Calculated properties

r2SCAN+rVV10 gives AlN (wurtzite), Zn content 16.7% and Hf content 16.7% of cation sites ((0001) film at +1% biaxial strain, one quasi-random Al32Zn8Hf8N48 cell) a mean net Bader charge of Al of 2.49 e, a mean net Bader charge of Zn of 1.09 e, a mean net Bader charge of Hf of 2.34 e and a mean net Bader charge of N of -2.23 e.

r2SCAN+rVV10 gives wurtzite Al0.75Sc0.25N with Be on 8.33% of the cation sites and O on 8.33% of the anion sites (stress-free, one quasi-random Al32Sc12Be4N44O4 cell) a mean net Bader charge of Al of 2.50 e, a mean net Bader charge of Be of 1.73 e, a mean net Bader charge of Sc of 1.89 e, a mean net Bader charge of N of -2.34 e and a mean net Bader charge of O of -1.68 e.

r2SCAN+rVV10 predicts that B3-type Al0.75Sc0.25N:Hf with cation-site occupancies of 18.8% Hf and 6.25% compensating vacancies (stress-free, one quasi-random Al24Sc12Hf9N48 cell) has a mean net Bader charge of Al of 2.48 e, a mean net Bader charge of Sc of 1.89 e, a mean net Bader charge of Hf of 2.29 e and a mean net Bader charge of N of -2.14 e.

r2SCAN+rVV10 predicts that AlN with dual cation substitution by Mg (16.7%) and Ta (8.33%) in the layered-hexagonal (h-BN-type) phase, layers held planar (clamped to the wurtzite phase's (0001) plane at 0% biaxial strain, one quasi-random Al36Mg8Ta4N48 cell) has a mean net Bader charge of Al of 2.52 e, a mean net Bader charge of Mg of 1.70 e, a mean net Bader charge of Ta of 2.53 e and a mean net Bader charge of N of -2.39 e.

r2SCAN+rVV10 gives zinc blende Al0.75Sc0.25N with Zn on 4.17% of the cation sites and O on 4.17% of the anion sites (stress-free, one quasi-random Al34Sc12Zn2N46O2 cell) a mean net Bader charge of Al of 2.49 e, a mean net Bader charge of Sc of 1.88 e, a mean net Bader charge of Zn of 1.06 e, a mean net Bader charge of N of -2.31 e and a mean net Bader charge of O of -1.51 e.

r2SCAN+rVV10 gives layered hexagonal (held flat) AlN with Gd on 16.7% of the cation sites (clamped to the wurtzite phase's (0001) plane at +1% biaxial strain, one quasi-random Al40Gd8N48 cell) a mean net Bader charge of Al of 2.50 e, a mean net Bader charge of Gd of 1.85 e and a mean net Bader charge of N of -2.40 e.

r2SCAN+rVV10 predicts that zinc blende AlN with Be on 8.33% of the cation sites and O on 8.33% of the anion sites (stress-free, one quasi-random Al44Be4N44O4 cell) has a mean net Bader charge of Al of 2.50 e, a mean net Bader charge of Be of 1.74 e, a mean net Bader charge of N of -2.49 e and a mean net Bader charge of O of -1.76 e.

r2SCAN+rVV10 gives AlN (wurtzite), Li content 4.17% and Ta content 4.17% of cation sites (stress-free, one quasi-random Al44Li2Ta2N48 cell) a mean net Bader charge of Al of 2.50 e, a mean net Bader charge of Li of 0.87 e, a mean net Bader charge of Ta of 2.53 e and a mean net Bader charge of N of -2.43 e.

r2SCAN+rVV10 gives Al,Ti-codoped m-Hf0.5Zr0.5O2 (P21/c), 12.5% Al and 6.25% Ti per cation site, compensating V_O on 3.12% of O sites (stress-free, one quasi-random Hf13Zr13Al4Ti2O62 cell) a mean net Bader charge of Al of 2.59 e, a mean net Bader charge of Hf of 2.72 e, a mean net Bader charge of Zr of 2.67 e, a mean net Bader charge of Ti of 2.35 e and a mean net Bader charge of O of -1.37 e.

r2SCAN+rVV10 predicts that wurtzite AlN with 50% Y on the cation sublattice (stress-free, one quasi-random Al24Y24N48 cell) has a mean net Bader charge of Al of 2.47 e, a mean net Bader charge of Y of 1.96 e and a mean net Bader charge of N of -2.22 e.

r2SCAN+rVV10 gives wurtzite AlN with 33.3% In on the cation sublattice ((0001) film at +2% biaxial strain, one quasi-random Al32In16N48 cell) a mean net Bader charge of Al of 2.49 e, a mean net Bader charge of In of 1.55 e and a mean net Bader charge of N of -2.18 e.

r2SCAN+rVV10 gives layered hexagonal (held flat) Al0.75Sc0.25N with Ti on 18.8% of the cation sites and compensating vacancies on 6.25% of the cation sites (stress-free, one quasi-random Al24Sc12Ti9N48 cell) a mean net Bader charge of Al of 2.51 e, a mean net Bader charge of Ti of 2.05 e, a mean net Bader charge of Sc of 1.88 e and a mean net Bader charge of N of -2.11 e.